We ran BLYP on a Sb_Sn center in a sheet of SnSe (stannous selenide) (1 in 18) (remark: doubtful) and found that its total spin magnetic moment of the cell is 0.990 μ_B and its largest atomic spin magnetic moment is 0.296 μ_B.
We ran DFT-r2SCAN on an As_S center in Li1 Lu1 S2 [R3̄m] (1 in 14) and found that its total spin magnetic moment of the cell is 1 μ_B and its largest atomic spin magnetic moment is 0.472 μ_B.
We ran DFT-r2SCAN on V substituting for Ti in TiMoSTe3 [P3m1] (1 in 4) (remark: doubtful: the moment doesn't fit the electron count, so bands are partly filled on this k-mesh) and found that its total spin magnetic moment of the cell is 1.744 μ_B and its largest atomic spin magnetic moment is 1.524 μ_B.
When an In_Ti center in C6 Si5 Ti1 [R3] (1 in 4) is calculated with AM05, the total spin magnetic moment of the cell is 0.998 μ_B and the largest atomic spin magnetic moment is 0.147 μ_B.
We ran DFT-HSE06 on a V_Na (q = 0) center (site 2 of 2) in Bi1 Ca1 Na3 Sb2 Sr2 [Amm2] (36-atom cell) (remark: doubtful) and found that its total spin magnetic moment of the cell is 0.001 μ_B and its largest atomic spin magnetic moment is 0.121 μ_B.
We ran rMS-RPBEl on a V_I (q = 0) center (site 2 of 2) in I2 O1 Th1 [R3m] (28-atom cell) (remark: doubtful) and found that its total spin magnetic moment of the cell is 0.498 μ_B and its largest atomic spin magnetic moment is 0.061 μ_B.
We ran SCAN on a Nᵢ (q = 0) center in Al3 In1 N6 Sc2 [P3̄m1] (48-atom cell) and found that its total spin magnetic moment of the cell is 1 μ_B and its largest atomic spin magnetic moment is 0.232 μ_B.
We ran DFT-PBEsol on Ir substituting for Ti in LiNbO3-type MgTiO3 [R3c] (12.5% Ir) and found that its total spin magnetic moment of the cell is 1 μ_B and its largest atomic spin magnetic moment is 0.491 μ_B.
When a W_Mg center in wurtzite magnesium telluride [P6₃mc] (1 in 36) is calculated with DFT-r2SCAN, the total spin magnetic moment of the cell is 4 μ_B and the largest atomic spin magnetic moment is 2.719 μ_B.
When a Lu_Ba center (8-fold site) in Ba₃SiO₅ (tribarium silicate) [I4/mcm] (1 in 12) is calculated with r²SCAN+D3(BJ), the total spin magnetic moment of the cell is 1 μ_B and the largest atomic spin magnetic moment is 0.264 μ_B.
When an As_O center in rocksalt baria [Fm3̄m] (1 in 16) is calculated with DFT-PBEsol, the total spin magnetic moment of the cell is 1 μ_B and the largest atomic spin magnetic moment is 0.497 μ_B.
When Ag substituting for Sn (site 1 of 2) in SnS2 [R-3m] (1 in 12) is calculated with DFT-r2SCAN (remark: doubtful: the moment doesn't fit the electron count, so bands are partly filled on this k-mesh), the total spin magnetic moment of the cell is 0.778 μ_B and the largest atomic spin magnetic moment is 0.140 μ_B.
We ran SCAN+rVV10 on a Pt_Al center (site 1 of 3) in Al₄CO₄ (aluminium tetraoxycarbide) [Cmc2₁] (1 in 24) and found that its total spin magnetic moment of the cell is 1 μ_B and its largest atomic spin magnetic moment is 0.370 μ_B.
We ran PBEsol+D3(BJ) on Cl substituting for O (1-fold site) in SeO2 [P212121] (1 in 16) and found that its total spin magnetic moment of the cell is 1 μ_B and its largest atomic spin magnetic moment is 0.515 μ_B.
We ran DFT-r2SCAN on PdSi7O16 [P1] (far pair) and found that its total spin magnetic moment of the cell is 4 μ_B and its largest atomic spin magnetic moment is 0.775 μ_B.
We ran DFT-r2SCAN on a Cd_Ti center in O4 Sn2 Ti1 [P4₂/mbc] (1 in 4) (remark: doubtful: the moment doesn't fit the electron count, so bands are partly filled on this k-mesh) and found that its total spin magnetic moment of the cell is 1 μ_B and its largest atomic spin magnetic moment is 0.080 μ_B.